Relaxed structures from a DFT study of interstitial H near the interface of HfO2/SiO2 on Si(001)

They can include metastable forms and reference structures, such as a clean host or a free molecule. Learned potentials proposed many of the starting structures, and made any amorphous part.

A periodic cell (H5Hf33O130Si122, charge -1), relaxed in HSE06:
290
Lattice="10.8885 0 0 0 10.8885 0 1.0762 -0.3654 37.9438" pbc="T T T"
O 8.524 7.996 0.229
O 3.197 2.524 0.28
Si 4.267 3.752 0.33
Si 9.596 9.216 0.293
Si 7.821 1.817 0.399
Si 2.145 7.042 0.358
Si 4.384 9.226 0.483
Si 2.101 1.352 0.611
Si 7.447 6.817 0.587
Si 0.392 2.609 1.649
Si 6.02 2.785 1.633
Si 0.426 8.139 1.568
Si 8.613 0 1.661
Si 8.703 5.142 1.65
Si 3.188 5.405 1.658
Si 5.887 8.055 1.814
Si 3.266 10.732 1.87
Si 9.921 6.729 2.938
Si 4.621 1.375 3.026
Si 1.718 4.076 2.968
Si 9.956 1.303 3.083
Si 7.211 4.144 3.119
Si 4.484 6.726 3.127
Si 1.718 9.459 3.074
Si 7.209 9.552 3.055
Si 3.126 2.709 4.317
Si 8.599 8.137 4.337
Si 0.409 -0.041 4.445
Si 5.865 -0.004 4.446
Si 8.542 2.684 4.397
Si 0.379 5.43 4.365
Si 3.077 8.104 4.423
Si 5.828 5.413 4.501
Si 1.785 1.353 5.74
Si 9.914 4.057 5.74
Si 7.213 1.341 5.794
Si 4.428 4.042 5.773
Si 1.723 6.752 5.77
Si 7.22 6.816 5.763
Si 4.456 9.502 5.757
Si 9.911 9.482 5.763
Si 3.103 -0.018 7.128
Si 8.556 -0.039 7.119
Si 0.39 2.698 7.101
Si 5.805 2.688 7.111
Si 3.08 5.413 7.124
Si 8.55 5.416 7.118
Si 0.367 8.115 7.121
Si 5.83 8.152 7.123
Si 4.462 1.349 8.493
Si 9.891 1.338 8.466
Si 1.716 4.077 8.479
Si 7.149 4.059 8.466
Si 4.446 6.778 8.472
Si 9.885 6.782 8.501
Si 1.717 9.493 8.466
Si 7.183 9.521 8.486
Si 0.321 -0.06 9.813
Si 5.832 -0.006 9.841
Si 3.097 2.744 9.821
Si 8.489 2.68 9.822
Si 5.79 5.411 9.839
Si 3.09 8.15 9.831
Si 0.346 5.414 9.851
Si 8.508 8.143 9.855
Si 1.698 1.347 11.062
Si 9.81 4.066 11.166
Si 1.71 6.794 11.188
Si 7.116 6.791 11.199
Si 4.481 9.517 11.172
Si 9.838 9.507 11.245
Si 7.153 1.336 11.258
Si 4.447 4.077 11.252
Si 3.097 0.06 12.395
Si 11.172 2.627 12.401
Si 5.796 2.699 12.638
Si 8.459 5.438 12.551
Si 3.081 5.488 12.578
Si 11.228 8.136 12.557
Si 5.791 8.156 12.599
Si 8.444 -0.069 12.664
Si 1.628 4.022 13.679
Si 1.776 9.581 13.721
Si 4.391 1.3 13.932
Si 9.877 1.31 13.9
Si 9.834 6.794 13.92
Si 7.115 4.11 14.001
Si 4.35 6.914 14.02
Si 7.098 9.458 14.118
Si 2.702 2.497 15.044
Si 0.646 0.159 15.117
Si 11.028 5.15 15.051
Si 8.81 2.95 15.169
Si 3.37 8.765 15.216
Si 5.199 10.376 15.222
Si 5.936 5.755 15.279
Si 8.318 7.831 15.431
O 1.664 1.351 15.568
O 9.939 4.05 15.658
O 7.148 6.742 15.752
H 0.92 5.762 16.149
O 3.047 3.325 16.401
O 8.223 2.194 16.499
O 11.268 10.229 16.519
H 5.497 -0.103 16.625
O 5.157 5.408 16.673
O 2.575 8.668 16.69
O 8.966 8.124 16.923
Si 1.342 9.365 17.511
Si 2.577 3.401 17.942
O 6.478 3.552 17.852
Si 7.866 2.732 17.98
O 10.052 5.945 17.976
O 1.066 4.015 18.099
Si 5.317 4.651 18.079
Si 9.826 7.537 18.173
O 11.276 8.254 18.201
O 9.209 3.512 18.484
O 2.633 1.93 18.582
O 3.829 4.224 18.593
Si 10.49 4.527 18.641
O 1.971 10.286 18.686
O 7.444 1.533 18.954
O 5.923 5.569 19.267
Si 2.017 0.786 19.519
O 9.037 7.793 19.599
O 11.384 1.268 19.867
O 6.58 10.13 19.97
O 10.656 4.773 20.219
Si 7.463 0.589 20.252
O 9.052 0.289 20.472
Si 6.282 5.224 20.805
O 2.857 0.637 20.882
Si 10.327 1.069 21.047
O 7.719 4.579 21.124
Si 9.127 8.031 21.203
Hf 5.891 8.854 21.29
O 5.157 4.219 21.433
O 6.252 6.705 21.482
O 6.981 1.26 21.631
O 10.249 9.014 21.645
O 3.135 5.824 21.672
Hf 9.625 4.513 21.816
O 9.954 2.458 21.878
O 4.04 8.292 21.853
O 7.756 8.584 21.987
O 9.231 6.62 22.052
O 2.732 3.211 22.172
Si 3.767 4.43 22.197
O 1.449 7.771 22.157
O 10.994 0.345 22.335
Si 2.912 7.258 22.367
O 5.327 10.31 22.576
Hf 3.02 1.109 22.794
Hf 11.489 9.303 23.143
O 11.164 4.862 23.155
Hf 7.468 6.686 23.294
O 2.502 10.02 23.293
Hf 6.467 0.919 23.522
O 4.78 2.003 23.568
O 1.475 1.896 23.745
O 6.349 5.079 23.825
Hf 10.326 1.613 23.944
O 3.72 4.662 23.852
O 8.738 4.931 23.934
O 8.292 2.056 23.995
O 3.245 7.279 24.04
O 5.771 7.68 24.015
Hf 4.342 9.263 24.131
Hf 1.725 3.902 24.2
O 10.506 -0.206 24.729
Hf 10.299 6.11 24.72
O 11.347 7.9 24.667
O 8.596 7.511 24.756
O 6.092 10.236 24.9
Hf 7.381 3.681 25.013
Hf 4.918 5.997 24.984
O 3.588 0.421 25.072
O 10.874 3.123 25.264
O 6.454 1.755 25.529
O 1.245 5.557 25.462
Hf 4.411 2.267 25.718
O 2.59 3.083 25.914
O 5.463 4.088 25.926
Hf 2.038 7.384 26.023
O 3.581 8.852 26.023
O 6.545 6.365 26.317
O 3.63 6.089 26.513
O 8.465 9.843 26.514
O 9.637 6.071 26.579
Hf 6.697 -0.153 26.765
O 1.311 0.839 26.841
Hf 8.161 7.658 26.764
Hf 10.388 10.496 26.793
O 7.845 3.843 26.91
O 1.155 9.192 26.87
Hf 2.878 10.546 26.914
O 9.775 1.52 27.071
Hf 0.792 2.776 27.181
O 4.546 0.985 27.36
O 6.338 8.928 27.565
Hf 6.354 5 27.879
O 9.844 8.019 27.985
O 1.821 6.976 28.073
O 7.1 1.224 28.207
O 10.245 3.988 28.173
O 2.082 3.859 28.342
Hf 8.72 2.587 28.397
O 4.745 3.761 28.446
Hf 3.238 5.524 28.517
O 7.873 6.271 28.501
Hf 9.804 5.937 28.726
O 5.072 6.471 28.85
O 2.627 9.818 28.877
O 10.482 10.395 28.861
Hf 11.586 8.586 28.975
Hf 5.417 1.963 29.221
O 11.671 1.928 29.343
O 7.11 3.545 29.406
Hf 5.587 8.423 29.386
O 5.24 10.586 29.692
O 3.546 1.594 29.924
O 10.908 7.019 30.091
Hf 2.173 3.049 30.236
O 9.136 1.985 30.269
O 2.754 5.142 30.403
O 7.204 8.29 30.352
Hf 10.739 0.559 30.574
O 9.326 4.814 30.604
Hf 3.442 10.455 30.558
O 4.213 8.55 30.872
O 11.646 9.431 30.877
O 5.62 2.634 31.263
Hf 7.694 3.336 31.412
O 11.685 3.771 31.621
O 1.717 0.939 31.705
Si 10.324 4.626 31.847
Si 7.511 8.455 31.929
Hf 10.965 7.95 32.144
O 9.68 0.088 32.189
O 3.271 3.432 32.154
O 6.879 4.992 32.223
O 2.181 7.256 32.239
O 8.969 7.895 32.194
O 7.253 9.989 32.333
O 7.607 1.716 32.526
Hf 2.272 5.236 32.495
Si 4.618 2.652 32.564
O 11.002 5.884 32.583
O 6.272 7.654 32.702
O 3.016 9.887 32.678
O 4.066 1.143 32.844
Si 8.233 0.283 32.865
O 9.338 3.758 32.853
O 4.502 6.008 32.975
Hf 3.834 8.002 32.952
Si 2.559 0.511 33.06
Si 6.14 6.041 33.167
O 5.267 3.261 33.921
O 11.013 8.733 33.948
O 2.221 5.241 34.438
O 8.241 0.14 34.483
O 1.886 0.692 34.483
Si 9.475 3.656 34.539
O 6.817 6.129 34.646
H 10.845 3.219 34.733
O 3.167 7.685 34.787
O 8.354 2.684 35.129
O 9.21 5.132 35.054
O 9.03 7.659 35.324
Si 10.589 8.184 35.404
Si 7.709 1.243 35.528
O 6.086 1.388 35.512
Si 5.086 2.674 35.457
Si 8.187 6.286 35.532
Si 2.246 6.501 35.456
O 3.51 2.333 35.551
O 11.602 6.958 35.724
Si 2.24 1.385 35.932
O 11.808 2.086 36.485
O 5.537 3.694 36.642
O 10.807 9.248 36.634
O 2.797 5.995 36.887
O 8.206 0.816 36.979
O 2.752 0.356 37.077
H 10.639 4.043 37.112
O 7.806 6.075 37.081
H 6.072 9.521 37.245
Si 10.917 2.761 37.796
O 4.315 7.817 37.887

A periodic cell (H4Hf33O130Si122), relaxed in r2SCAN:
289
Lattice="10.8885 0 0 0 10.8885 0 1.0762 -0.3654 37.9438" pbc="T T T"
Si 9.824 3.15 0.19
O 8.559 7.978 0.183
O 3.22 2.502 0.258
Si 4.301 3.73 0.329
Si 2.198 6.972 0.32
Si 9.643 9.194 0.261
Si 7.808 1.687 0.39
Si 4.463 9.127 0.411
Si 7.451 6.824 0.486
Si 2.099 1.35 0.573
Si 8.795 5.126 1.414
Si 0.507 8.111 1.509
Si 6.037 2.685 1.596
Si 3.219 5.347 1.664
Si 3.302 10.663 1.74
Si 8.658 10.803 1.673
Si 0.474 2.481 1.82
Si 5.935 7.989 1.822
Si 10.054 6.632 2.844
Si 4.658 1.261 2.979
Si 1.813 4.002 3.025
Si 7.369 4.005 2.987
Si 1.815 9.387 3.03
Si 4.556 6.634 3.118
Si 7.278 9.454 3.061
Si 10.011 1.145 3.154
Si 3.219 2.608 4.324
Si 8.679 8.005 4.29
Si 8.63 2.592 4.4
Si 5.981 5.313 4.41
Si 0.452 5.357 4.367
Si 3.16 8.028 4.407
Si 5.919 10.796 4.426
Si 0.507 10.714 4.466
Si 1.858 1.266 5.745
Si 4.561 3.953 5.725
Si 9.985 3.983 5.743
Si 7.304 6.717 5.742
Si 9.992 9.347 5.747
Si 7.265 1.261 5.778
Si 1.797 6.688 5.762
Si 4.522 9.423 5.756
Si 0.463 2.618 7.099
Si 5.882 2.607 7.118
Si 3.182 5.33 7.079
Si 8.62 5.334 7.125
Si 0.441 8.022 7.141
Si 5.905 8.065 7.105
Si 3.173 10.789 7.136
Si 8.627 10.752 7.083
Si 9.956 1.249 8.451
Si 4.529 1.273 8.498
Si 1.807 4.003 8.459
Si 7.218 3.98 8.475
Si 4.517 6.698 8.462
Si 9.953 6.697 8.513
Si 1.783 9.417 8.476
Si 7.255 9.439 8.473
Si 5.902 -0.084 9.838
Si 8.559 2.596 9.822
Si 3.165 2.671 9.828
Si 0.426 5.331 9.848
Si 5.856 5.337 9.846
Si 3.159 8.071 9.832
Si 0.384 10.756 9.821
Si 8.574 8.069 9.862
Si 1.758 1.281 11.074
Si 9.878 3.989 11.168
Si 1.775 6.72 11.195
Si 7.176 6.723 11.21
Si 4.542 9.45 11.175
Si 7.216 1.262 11.264
Si 4.51 4.007 11.264
Si 9.899 9.437 11.257
Si 3.158 -0.007 12.411
Si 11.23 2.559 12.42
Si 3.14 5.419 12.594
Si 8.523 5.367 12.562
Si 0.403 8.065 12.57
Si 5.845 8.092 12.608
Si 5.86 2.629 12.651
Si 8.503 10.752 12.679
Si 1.678 3.962 13.697
Si 1.827 9.519 13.74
Si 9.925 1.253 13.921
Si 9.89 6.732 13.939
Si 4.446 1.243 13.955
Si 7.167 4.05 14.021
Si 4.394 6.863 14.032
Si 7.145 9.399 14.132
Si 0.69 0.098 15.136
Si 2.75 2.443 15.07
Si 11.087 5.094 15.082
Si 8.861 2.894 15.2
Si 5.973 5.704 15.292
Si 3.411 8.713 15.256
Si 5.251 10.32 15.253
Si 8.364 7.776 15.443
O 1.722 1.281 15.591
O 9.999 3.989 15.691
O 7.201 6.675 15.767
H 0.988 5.712 16.17
O 3.07 3.289 16.421
O 8.264 2.145 16.528
O 11.294 10.17 16.532
H 5.562 -0.154 16.652
O 5.155 5.392 16.674
O 2.61 8.627 16.728
O 8.999 8.1 16.929
Si 1.366 9.32 17.546
O 6.512 3.561 17.821
Si 7.88 2.714 17.997
Si 2.595 3.369 17.966
O 10.055 5.908 17.97
O 1.083 3.985 18.124
Si 5.332 4.636 18.085
Si 9.841 7.502 18.192
O 11.301 8.204 18.232
O 9.227 3.477 18.52
O 2.648 1.895 18.598
O 3.85 4.195 18.611
Si 10.504 4.503 18.663
O 1.972 10.258 18.72
O 7.407 1.535 18.972
O 5.929 5.561 19.27
Si 2.01 0.767 19.546
O 9.034 7.765 19.606
O 11.375 1.268 19.873
O 6.556 10.139 19.995
O 10.664 4.788 20.237
Si 7.441 0.599 20.276
O 9.033 0.303 20.484
Si 6.263 5.234 20.818
O 2.838 0.63 20.919
Si 10.311 1.085 21.056
O 7.706 4.596 21.143
Si 9.117 8.045 21.208
Hf 5.864 8.874 21.324
O 5.138 4.226 21.449
O 6.223 6.719 21.49
O 10.237 9.049 21.619
O 6.963 1.284 21.652
O 3.116 5.838 21.682
Hf 9.613 4.531 21.827
O 9.932 2.479 21.882
O 4 8.319 21.86
O 7.744 8.6 21.994
O 9.229 6.645 22.08
O 2.698 3.224 22.179
Si 3.743 4.44 22.21
O 1.41 7.778 22.172
O 10.98 0.372 22.353
Si 2.88 7.273 22.375
O 5.286 10.35 22.589
Hf 2.993 1.133 22.826
Hf 11.455 9.324 23.145
O 11.147 4.896 23.165
Hf 7.446 6.708 23.298
O 2.463 10.036 23.321
Hf 6.432 0.954 23.541
O 4.756 2.054 23.582
O 1.445 1.923 23.782
O 6.315 5.108 23.843
O 3.692 4.675 23.872
Hf 10.29 1.641 23.958
O 8.259 2.088 24.011
O 8.711 4.955 23.95
O 5.742 7.717 24.002
O 3.212 7.298 24.052
Hf 4.308 9.289 24.14
Hf 1.692 3.932 24.214
O 10.456 -0.18 24.745
Hf 10.267 6.142 24.727
O 11.304 7.935 24.678
O 8.551 7.551 24.766
O 6.048 10.27 24.917
Hf 7.35 3.714 25.026
Hf 4.88 6.041 24.991
O 3.55 0.475 25.076
O 10.823 3.163 25.279
O 1.207 5.589 25.483
O 6.419 1.795 25.559
Hf 4.373 2.33 25.735
O 2.547 3.128 25.947
O 5.425 4.138 25.957
Hf 1.996 7.427 26.027
O 3.543 8.892 26.03
O 6.485 6.438 26.342
O 3.591 6.129 26.521
O 8.408 9.875 26.534
O 9.595 6.116 26.587
Hf 6.653 -0.097 26.779
Hf 8.118 7.702 26.77
Hf 10.333 10.526 26.802
O 1.257 0.886 26.863
O 7.802 3.905 26.925
O 1.117 9.244 26.873
Hf 2.84 10.601 26.907
O 9.709 1.553 27.082
Hf 11.632 2.827 27.19
O 4.481 1.054 27.386
O 6.229 9.019 27.602
Hf 6.299 5.062 27.901
O 9.816 8.085 27.977
O 1.763 7.021 28.076
O 7.038 1.265 28.247
O 10.194 4.039 28.189
Hf 8.661 2.639 28.395
O 2.02 3.925 28.356
O 4.679 3.833 28.484
Hf 3.198 5.58 28.518
O 7.843 6.317 28.513
Hf 9.774 5.998 28.728
O 5.009 6.558 28.876
O 2.623 9.85 28.872
O 10.437 10.447 28.888
Hf 11.571 8.651 28.971
Hf 5.34 1.992 29.25
O 11.621 1.993 29.353
O 7.052 3.605 29.411
Hf 5.457 8.529 29.409
O 5.127 -0.201 29.767
O 3.454 1.665 29.967
O 10.865 7.116 30.112
O 9.092 2.058 30.283
Hf 2.107 3.138 30.251
O 7.098 8.33 30.333
O 2.676 5.248 30.41
Hf 10.683 0.643 30.573
O 9.272 4.906 30.604
Hf 3.288 10.532 30.613
O 11.719 9.53 30.877
O 4.126 8.674 30.973
O 5.568 2.672 31.29
Hf 7.633 3.414 31.396
O 11.621 3.867 31.645
O 1.635 1.053 31.753
Si 10.263 4.735 31.856
Si 7.441 8.539 31.898
Hf 10.919 8.059 32.121
O 9.635 0.115 32.189
O 3.237 3.544 32.159
O 6.784 5.081 32.152
O 8.919 8.017 32.168
O 2.118 7.364 32.284
O 7.173 10.087 32.257
O 7.59 1.805 32.544
Hf 2.221 5.34 32.482
Si 4.565 2.741 32.587
O 10.933 5.996 32.599
O 6.233 7.75 32.73
Si 8.173 0.343 32.831
O 9.252 3.875 32.859
O 2.879 10.015 32.852
O 3.97 1.267 32.953
O 4.433 6.116 32.985
Hf 3.75 8.127 33.016
Si 2.441 0.672 33.148
Si 6.076 6.126 33.127
O 5.255 3.351 33.937
O 11.007 8.791 33.955
O 2.158 5.255 34.433
O 8.149 0.159 34.451
O 1.707 1.071 34.528
Si 9.419 3.675 34.517
O 6.818 6.128 34.588
H 10.773 3.179 34.665
O 3.114 7.711 34.858
O 8.298 2.715 35.141
O 9.227 5.129 35.141
O 9.014 7.683 35.289
Si 10.575 8.209 35.388
Si 7.655 1.263 35.507
Si 5.071 2.773 35.467
Si 8.17 6.309 35.479
Si 2.2 6.497 35.468
O 6.029 1.444 35.552
O 3.471 2.552 35.625
O 11.561 6.971 35.761
Si 2.112 1.739 35.983
O 10.799 9.282 36.62
O 11.787 2.615 36.676
O 5.58 3.753 36.669
O 8.243 0.782 36.922
O 2.766 5.926 36.881
O 7.734 6.142 37.03
O 2.52 0.577 37.05
H 6.193 9.387 37.176
O 4.42 7.687 37.818
